{"compound": "clean ruthenium (0001) surface", "system": "reaction HfCp(NMe2)3 → C11H22HfN3* + H* (by C-H scission; HfCp(NMe2)3 = (cyclopentadienyl)tris(dimethylamido)hafnium) at a full inhibitor layer of butanal (bound by butanal → C4H7O* + ½ H2; 3.8 per nm²), in-plane cell area 1.57 nm²", "method": "optB88-vdW//r2SCAN+rVV10", "remark": "not checked against measurements; a product has no bond to the surface, and might desorb", "reaction energy (from the separated reactants to the adsorbed products) [eV]": -0.42}
{"compound": "the reaction BN(CH3)2* → N(CH3)2* + B* on Mo(110)", "method": "rev-vdW-DF2", "remark": "not checked against measurements", "reaction energy (each species adsorbed separately) [eV]": 0.47}